the aqueous cleavage of the In-Sb bond of In(OH)2(H2O)-SbH2 (a cluster model of InSb) by HBr, 3 further explicit waters, etchant at 1 mol/L, its parts already together, a path on which the metal first binds the new group
functional: ωB97M-V/C-PCM//B3LYP-D4
remark: this method missed its lab check; the change with temperature is unreliable; the metal has fewer neighbors than in many solids, so may react far more easily than its film; the metal may hold too few waters; ωB97M-V's barriers on metals are below measured ones
log10 k (Eyring, per bond, k in s⁻¹, 80 °C, 1 M preassociated etchant): -10.0

the aqueous cleavage of the Si-Si bond of Si(NH2)3-SiH3 (a cluster model of silicon-rich nitride) by F⁻, 3 further explicit waters, etchant at 1 mol/L, associative path
functional: DLPNO-CCSD(T)/CBS//B3LYP-D4 plus ωB97M-V/SMD solvation
remark: this method missed its lab check; the change with temperature is unreliable
log10 of the reaction rate per bond in 1/s from the Eyring equation at 80 °C with 1 M etchant: 1.3